DFT results

| formula | symmetry | functional | result |
|---|---|---|---|
| CaLa2YS4 | P2/m | DFT (r2SCAN) | free-carrier plasma frequency 4.21 eV; root-mean-square Fermi velocity 6.20 ×10⁵ m/s; electrical resistivity times electron MFP 18.1 ×10⁻¹⁶ Ω m²; minimum plasma energy ħω_p 3.99 eV; largest principal plasma frequency 4.46 eV; resistivity scaling figure of merit ρλ for the best axis 16.7 ×10⁻¹⁶ Ω m² |
| Ir₉Ta₂Ti | P4/mmm, #123 | DFT (r2SCAN) | free-carrier plasma frequency 5.07 eV; root-mean-square Fermi velocity 5.77 ×10⁵ m/s; electrical resistivity times electron MFP 12.2 ×10⁻¹⁶ Ω m²; minimum plasma energy ħω_p 4.73 eV; largest principal plasma frequency 5.24 eV; resistivity scaling figure of merit ρλ for the best axis 11.5 ×10⁻¹⁶ Ω m² |
| CaCu₂Sr₂ | P4/mbm, #127 | DFT (r2SCAN) | free-carrier plasma frequency 2.74 eV; root-mean-square Fermi velocity 3.68 ×10⁵ m/s; electrical resistivity times electron MFP 26.4 ×10⁻¹⁶ Ω m²; minimum plasma energy ħω_p 2.67 eV; largest principal plasma frequency 2.77 eV; resistivity scaling figure of merit ρλ for the best axis 24.8 ×10⁻¹⁶ Ω m² |
| Al₂OTi₆ | Fm3̄m, #225 | DFT (r2SCAN) | free-carrier plasma frequency 0.64 eV; root-mean-square Fermi velocity 1.79 ×10⁵ m/s; electrical resistivity times electron MFP 245 ×10⁻¹⁶ Ω m² |
| BaRh₂Sb₂ | P4/nmm, #129 | DFT (r2SCAN) | free-carrier plasma frequency 3.86 eV; root-mean-square Fermi velocity 4.55 ×10⁵ m/s; electrical resistivity times electron MFP 15.6 ×10⁻¹⁶ Ω m²; minimum plasma energy ħω_p 2.27 eV; largest principal plasma frequency 4.45 eV; resistivity scaling figure of merit ρλ for the best axis 11.5 ×10⁻¹⁶ Ω m² |
| Ir₂MnTi₃ | P4/mmm, #123 | DFT (r2SCAN) | free-carrier plasma frequency 3.91 eV; root-mean-square Fermi velocity 3.30 ×10⁵ m/s; electrical resistivity times electron MFP 11.7 ×10⁻¹⁶ Ω m²; minimum plasma energy ħω_p 2.56 eV; largest principal plasma frequency 4.44 eV; resistivity scaling figure of merit ρλ for the best axis 9.11 ×10⁻¹⁶ Ω m² |
| Ag₅Zn | Cm, #8 | DFT (r2SCAN) | free-carrier plasma frequency 7.77 eV; root-mean-square Fermi velocity 12.3 ×10⁵ m/s; electrical resistivity times electron MFP 10.5 ×10⁻¹⁶ Ω m²; minimum plasma energy ħω_p 7.56 eV; largest principal plasma frequency 8.06 eV; resistivity scaling figure of merit ρλ for the best axis 10.3 ×10⁻¹⁶ Ω m² |
| SbZr₈ | I4/mmm, #139 | DFT (r2SCAN) | free-carrier plasma frequency 2.95 eV; root-mean-square Fermi velocity 2.79 ×10⁵ m/s; electrical resistivity times electron MFP 17.5 ×10⁻¹⁶ Ω m²; minimum plasma energy ħω_p 2.91 eV; largest principal plasma frequency 2.96 eV; resistivity scaling figure of merit ρλ for the best axis 16.8 ×10⁻¹⁶ Ω m² |
| Tb₃Tl₅ | Cmcm, #63 | DFT (r2SCAN) | free-carrier plasma frequency 3.14 eV; root-mean-square Fermi velocity 4.66 ×10⁵ m/s; electrical resistivity times electron MFP 24.8 ×10⁻¹⁶ Ω m²; minimum plasma energy ħω_p 2.95 eV; largest principal plasma frequency 3.27 eV; resistivity scaling figure of merit ρλ for the best axis 23.5 ×10⁻¹⁶ Ω m² |
| NiAs-type aluminum arsenide | - | DFT (r2SCAN) | free-carrier plasma frequency 3.68 eV; root-mean-square Fermi velocity 8.17 ×10⁵ m/s; electrical resistivity times electron MFP 32.8 ×10⁻¹⁶ Ω m²; minimum plasma energy ħω_p 3.41 eV; largest principal plasma frequency 4.17 eV; resistivity scaling figure of merit ρλ for the best axis 26.4 ×10⁻¹⁶ Ω m² |
| Ta₂Te | C2/m, #12 | DFT (r2SCAN) | free-carrier plasma frequency 2.30 eV; root-mean-square Fermi velocity 3.23 ×10⁵ m/s; electrical resistivity times electron MFP 32.3 ×10⁻¹⁶ Ω m²; minimum plasma energy ħω_p 2.11 eV; largest principal plasma frequency 2.47 eV; resistivity scaling figure of merit ρλ for the best axis 28.0 ×10⁻¹⁶ Ω m² |
| Ge₆Mn₆Nd | P6/mmm, #191 | DFT (r2SCAN) | free-carrier plasma frequency 1.96 eV; root-mean-square Fermi velocity 2.71 ×10⁵ m/s; electrical resistivity times electron MFP 37.4 ×10⁻¹⁶ Ω m²; minimum plasma energy ħω_p 1.23 eV; largest principal plasma frequency 2.24 eV; resistivity scaling figure of merit ρλ for the best axis 29.7 ×10⁻¹⁶ Ω m² |
| AgRu₂Y₆ | Immm, #71 | DFT (r2SCAN) | free-carrier plasma frequency 1.52 eV; root-mean-square Fermi velocity 1.62 ×10⁵ m/s; electrical resistivity times electron MFP 37.8 ×10⁻¹⁶ Ω m²; minimum plasma energy ħω_p 1.23 eV; largest principal plasma frequency 1.74 eV; resistivity scaling figure of merit ρλ for the best axis 30.5 ×10⁻¹⁶ Ω m² |
| NiY₃Zn₂ | Pnma, #62 | DFT (r2SCAN) | free-carrier plasma frequency 2.20 eV; root-mean-square Fermi velocity 2.57 ×10⁵ m/s; electrical resistivity times electron MFP 28.2 ×10⁻¹⁶ Ω m²; minimum plasma energy ħω_p 1.80 eV; largest principal plasma frequency 2.57 eV; resistivity scaling figure of merit ρλ for the best axis 20.9 ×10⁻¹⁶ Ω m² |
| LaMgGa3 | Cmcm | DFT (r2SCAN) | free-carrier plasma frequency 3.72 eV; root-mean-square Fermi velocity 5.03 ×10⁵ m/s; electrical resistivity times electron MFP 19.3 ×10⁻¹⁶ Ω m²; minimum plasma energy ħω_p 2.51 eV; largest principal plasma frequency 4.29 eV; resistivity scaling figure of merit ρλ for the best axis 15.4 ×10⁻¹⁶ Ω m² |
| Nb₃Ti | P4/mmm, #123 | DFT (r2SCAN) | free-carrier plasma frequency 6.07 eV; root-mean-square Fermi velocity 4.45 ×10⁵ m/s; electrical resistivity times electron MFP 6.47 ×10⁻¹⁶ Ω m²; minimum plasma energy ħω_p 5.64 eV; largest principal plasma frequency 6.86 eV; resistivity scaling figure of merit ρλ for the best axis 4.91 ×10⁻¹⁶ Ω m² |
| Ge₂Ni₂Y | P4/nmm, #129 | DFT (r2SCAN) | free-carrier plasma frequency 4.73 eV; root-mean-square Fermi velocity 5.03 ×10⁵ m/s; electrical resistivity times electron MFP 11.6 ×10⁻¹⁶ Ω m²; minimum plasma energy ħω_p 3.75 eV; largest principal plasma frequency 5.15 eV; resistivity scaling figure of merit ρλ for the best axis 9.74 ×10⁻¹⁶ Ω m² |
| Cu₅MgY₄ | P4/mmm, #123 | DFT (r2SCAN) | free-carrier plasma frequency 4.65 eV; root-mean-square Fermi velocity 5.42 ×10⁵ m/s; electrical resistivity times electron MFP 13.1 ×10⁻¹⁶ Ω m²; minimum plasma energy ħω_p 4.18 eV; largest principal plasma frequency 4.87 eV; resistivity scaling figure of merit ρλ for the best axis 11.8 ×10⁻¹⁶ Ω m² |
| AgNiPd₄ | P4/mmm, #123 | DFT (r2SCAN) | free-carrier plasma frequency 6.07 eV; root-mean-square Fermi velocity 5.89 ×10⁵ m/s; electrical resistivity times electron MFP 9.27 ×10⁻¹⁶ Ω m²; minimum plasma energy ħω_p 5.25 eV; largest principal plasma frequency 6.44 eV; resistivity scaling figure of merit ρλ for the best axis 7.91 ×10⁻¹⁶ Ω m² |
| BaCa₂Si₂Zn₂ | R3̄m, #166 | DFT (r2SCAN) | free-carrier plasma frequency 2.82 eV; root-mean-square Fermi velocity 4.48 ×10⁵ m/s; electrical resistivity times electron MFP 28.6 ×10⁻¹⁶ Ω m²; minimum plasma energy ħω_p 1.32 eV; largest principal plasma frequency 3.32 eV; resistivity scaling figure of merit ρλ for the best axis 21.0 ×10⁻¹⁶ Ω m² |
| MnFe14Ir | Cmmm | DFT (r2SCAN) | free-carrier plasma frequency 4.76 eV; root-mean-square Fermi velocity 4.35 ×10⁵ m/s; electrical resistivity times electron MFP 12.0 ×10⁻¹⁶ Ω m²; minimum plasma energy ħω_p 4.68 eV; largest principal plasma frequency 4.84 eV; resistivity scaling figure of merit ρλ for the best axis 10.6 ×10⁻¹⁶ Ω m² |
| As₄BiSn₃ | Cmmm, #65 | r2SCAN+rVV10 | free-carrier plasma frequency 6.63 eV; root-mean-square Fermi velocity 10.5 ×10⁵ m/s; electrical resistivity times electron MFP 12.5 ×10⁻¹⁶ Ω m²; minimum plasma energy ħω_p 6.30 eV; largest principal plasma frequency 6.93 eV; resistivity scaling figure of merit ρλ for the best axis 12.2 ×10⁻¹⁶ Ω m² |
| Ga₃YZr | Cmcm, #63 | DFT (r2SCAN) | free-carrier plasma frequency 3.29 eV; root-mean-square Fermi velocity 4.71 ×10⁵ m/s; electrical resistivity times electron MFP 22.2 ×10⁻¹⁶ Ω m²; minimum plasma energy ħω_p 1.87 eV; largest principal plasma frequency 4.29 eV; resistivity scaling figure of merit ρλ for the best axis 12.9 ×10⁻¹⁶ Ω m² |
| Ca₃Ga₄La | P4/mmm, #123 | DFT (r2SCAN) | free-carrier plasma frequency 4.94 eV; root-mean-square Fermi velocity 6.67 ×10⁵ m/s; electrical resistivity times electron MFP 14.3 ×10⁻¹⁶ Ω m²; minimum plasma energy ħω_p 4.84 eV; largest principal plasma frequency 4.99 eV; resistivity scaling figure of merit ρλ for the best axis 13.9 ×10⁻¹⁶ Ω m² |
| Sm-type holmium | - | DFT (r2SCAN) | free-carrier plasma frequency 3.00 eV; root-mean-square Fermi velocity 3.86 ×10⁵ m/s; electrical resistivity times electron MFP 21.8 ×10⁻¹⁶ Ω m²; minimum plasma energy ħω_p 1.72 eV; largest principal plasma frequency 3.46 eV; resistivity scaling figure of merit ρλ for the best axis 16.5 ×10⁻¹⁶ Ω m² |
| AgAu₄Ti | Pmmm, #47 | DFT (r2SCAN) | free-carrier plasma frequency 4.83 eV; root-mean-square Fermi velocity 5.57 ×10⁵ m/s; electrical resistivity times electron MFP 12.6 ×10⁻¹⁶ Ω m²; minimum plasma energy ħω_p 4.42 eV; largest principal plasma frequency 5.54 eV; resistivity scaling figure of merit ρλ for the best axis 9.57 ×10⁻¹⁶ Ω m² |
| CaScZn₄ | Pmmm, #47 | DFT (r2SCAN) | free-carrier plasma frequency 4.78 eV; root-mean-square Fermi velocity 5.96 ×10⁵ m/s; electrical resistivity times electron MFP 13.7 ×10⁻¹⁶ Ω m²; minimum plasma energy ħω_p 3.76 eV; largest principal plasma frequency 6.15 eV; resistivity scaling figure of merit ρλ for the best axis 8.84 ×10⁻¹⁶ Ω m² |
| CIn₂La₄ | I4₁/amd, #141 | DFT (r2SCAN) | free-carrier plasma frequency 2.39 eV; root-mean-square Fermi velocity 2.92 ×10⁵ m/s; electrical resistivity times electron MFP 26.4 ×10⁻¹⁶ Ω m²; minimum plasma energy ħω_p 1.73 eV; largest principal plasma frequency 2.65 eV; resistivity scaling figure of merit ρλ for the best axis 21.8 ×10⁻¹⁶ Ω m² |
| Ga₂PdPt₂ | C2/m, #12 | DFT (r2SCAN) | free-carrier plasma frequency 6.48 eV; root-mean-square Fermi velocity 10.2 ×10⁵ m/s; electrical resistivity times electron MFP 12.3 ×10⁻¹⁶ Ω m²; minimum plasma energy ħω_p 5.10 eV; largest principal plasma frequency 8.00 eV; resistivity scaling figure of merit ρλ for the best axis 8.12 ×10⁻¹⁶ Ω m² |
| IrNa₂O₆Tl₂ | C2/m, #12 | DFT (r2SCAN) | free-carrier plasma frequency 1.39 eV; root-mean-square Fermi velocity 1.92 ×10⁵ m/s; electrical resistivity times electron MFP 59.8 ×10⁻¹⁶ Ω m²; minimum plasma energy ħω_p 0.33 eV; largest principal plasma frequency 1.75 eV; resistivity scaling figure of merit ρλ for the best axis 36.8 ×10⁻¹⁶ Ω m² |
| Au₄InMn | P4/mmm, #123 | DFT (r2SCAN) | free-carrier plasma frequency 5.97 eV; root-mean-square Fermi velocity 9.25 ×10⁵ m/s; electrical resistivity times electron MFP 13.8 ×10⁻¹⁶ Ω m²; minimum plasma energy ħω_p 3.02 eV; largest principal plasma frequency 6.99 eV; resistivity scaling figure of merit ρλ for the best axis 10.2 ×10⁻¹⁶ Ω m² |
| cerium tetraboride | P4/mbm, #127 | DFT (r2SCAN) | free-carrier plasma frequency 2.81 eV; root-mean-square Fermi velocity 2.40 ×10⁵ m/s; electrical resistivity times electron MFP 16.5 ×10⁻¹⁶ Ω m²; minimum plasma energy ħω_p 2.44 eV; largest principal plasma frequency 3.45 eV; resistivity scaling figure of merit ρλ for the best axis 11.1 ×10⁻¹⁶ Ω m² |